First-principles data

formula  symmetry  system  theory  result
orthorhombic MgCdPt4Ga2  Cmmm, orthorhombic  -  vdW-DF2  volume 18 Å³ per atom
arsenopyrite-type iridium pernitride  -  uniaxially strained by -0.5% along [010]  HSE06  lattice constant a 4.820 Å; lattice constant b 4.861 Å; lattice constant c 4.861 Å; density 13.50 g/cm³; mean distance to the nearest neighbour 1.617 Å; shortest distance from Ir to its first shell of neighbours 2.028 Å